Calculated properties

Formula, Case, Theory, Remark, q for E_VBM ≤ EF ≤ E_CBM in a-InGaZnO4 [e]
"missing O atom with F added, near the boundary of amorphous SiO2 on amorphous InGaZnO4", 3.1 angstroms inside the InGaZnO4 (amorphous) from interface 2, DFT-HSE06, one site in one model; shallow levels aren't counted, 1
substitutional Ga on an Al site near the amorphous Al2O3/amorphous InGaZnO4 interface, "5-coordinated site (all O) in amorphous InGaZnO4, 0.3 Å away from interface 1", HISS, one site in one model; shallow levels aren't counted, 0.00
hydrogen interstitial near the heterointerface of an amorphous HfO2 film on amorphous InGaZnO4, "site in a-HfO2 at 3.7 Å from interface no. 2, bound to 1 O in the +1 state and to 2 Hf in the -1 state", HISS, one site in one model; shallow levels aren't counted, 1